When PdCuMg2 [P4/mmm] is calculated with rev-vdW-DF2 (remark: doubtful), the average DOS within approximately ±0.2 eV of the Fermi level is 0.307 states/eV per atom and the average vF is 9.335 10⁵ m/s. We ran BEEF-vdW on W2TiSiC4 [P3m1] ((0001) in-plane biaxial strain of +1%) and found that its average DOS within approximately ±0.2 eV of the Fermi level is 0.496 states/eV per atom, its energy difference ΔE with respect to the unstrained lattice is 2.253 meV atom⁻¹ and its avg. in-plane stress (+ = tension) is 2.874 GPa. When Li3IrO4 [Cmmm] is calculated with GGA-PBEsol (remark: not the ground state), the average DOS within approximately ±0.2 eV of the Fermi level is 0.217 states/eV per atom, the Hill-averaged shear modulus GH is 51.55 GPa, the aggregate Young's modulus Y (VRH) is 131.7 GPa, the largest atomic spin magnetic moment is 0.792 Bohr magnetons, the νH is 0.277 and the longitudinal wave velocity of the polycrystalline aggregate is 5.101 km/s. We ran GGA-PBEsol on ZrTi3Si4 [Pm] and found that its average DOS within approximately ±0.2 eV of the Fermi level is 0.301 states/eV per atom, its Hill-averaged shear modulus GH is 101.1 GPa, its aggregate Young's modulus Y (VRH) is 248.8 GPa, its νH is 0.230, its longitudinal wave velocity of the polycrystalline aggregate is 7.815 km/s and its vt (polycrystal) is 4.627 km/s. We ran GGA-PBEsol on InB2AlSb4 [R3m] and found that its average DOS within approximately ±0.2 eV of the Fermi level is 0.203 states/eV per atom. We ran optB88-vdW on Ir5Au [P4/mmm] and found that its average DOS within approximately ±0.2 eV of the Fermi level is 1.013 states/eV per atom. When ScRuNiGa [F-43m] is calculated with r²SCAN, the average DOS within approximately ±0.2 eV of the Fermi level is 0.252 states/eV per atom and the average vF is 3.925 10⁵ m/s. We ran r²SCAN on 1T-CoTe2 and found that its average DOS within approximately ±0.2 eV of the Fermi level is 0.463 states/eV per atom, its directionally averaged bare plasma frequency is 4.461 eV, its free-carrier plasma energy in the ab plane is 4.958 eV, its unscreened plasma frequency along c is 3.249 eV, its direction-averaged ρλ is 15.68 10⁻¹⁶ Ω m² and its basal-plane ρλ is 12.59 10⁻¹⁶ Ω m². We ran HSE on SrCo2As2 [I4/mmm] (remark: doubtful: it relaxed to a cell whose proportions differ from the given one's by over 8%) and found that its average DOS within approximately ±0.2 eV of the Fermi level is 0.312 states/eV per atom, its spin polarization near EF is 7.48 % and its largest atomic spin magnetic moment is 1.144 Bohr magnetons. When NaGa4 [I4/mmm] is calculated with HSE, the average DOS within approximately ±0.2 eV of the Fermi level is 0.191 states/eV per atom. We ran r²SCAN-L on InGa3P2Sb2 [Pm] and found that its average DOS within approximately ±0.2 eV of the Fermi level is 0.026 states/eV per atom. When AuInSn [Ima2] is calculated with r²SCAN, the average DOS within approximately ±0.2 eV of the Fermi level is 0.412 states/eV per atom.